First-principles data

Ge dangling bond (back-bonds to two Ge and one Si) near the interface of SiO2 on strain-relaxed Si0.25Ge0.75(001), 0.5 Å into the Si0.25Ge0.75 from interface 2, total charge 0, reaction: Ge• + H2O → Ge-OH + H by DFT (r2SCAN) (remark: one path at one site in one model; the bonds that change differ from those named; the released atom ends up bonded, not free; may include a change elsewhere in the stack; the reactants have a lower arrangement; only H's modes are counted; not checked against measurements) → ΔZPE‡_rev (H) -0.084 eV, ZPE correction to the reverse activation energy (D) -0.059 eV